First-principles data

formula, space group, system, theory, calculated bandgap energy [eV]
PtSeSO8, Cm, "(010)-plane biaxial strain: +1.6%, cell clamped out of plane", HSE06+D3(BJ), 3.58